Calculations on a surface Hf atom (bonded to 4 O and 2 F, and to O of the adsorbate; 1.0 Å below the adsorbate-free surface's top heavy atom; one of 2 alike) beside reacted Si(OEt)4 (split into C6H15O3Si (on Hf and O) and C2H5O (on Hf)) on fluorinated (001) surface of monoclinic HfO2 with a bridging F coverage of 7.6 nm⁻² (coverage 0.95 per nm²) with r2SCAN+rVV10 (remark: one of several forms of this termination; the surface is metastable, as it has a lower form; other products may be lower) yield a min. Hf-O bond distance of 1.93 angstrom, a longest Hf–O bond length of 2.29 angstrom, a min. Hf-F bond distance of 2.11 angstrom, a longest Hf–F bond length of 2.18 angstrom and a substrate–adsorbate bond distance d(Hf–O) of 2.33 angstrom.